Crystal; Symmetry; Theory; Remark; Mixing enthalpy with respect to P4/mbm Nb3B2 and P4/mbm Nb3C2 [meV/atom]
Nb3BC; Pmc21; SCAN; doubtful: it includes the strain energy of another functional's geometry; -8.601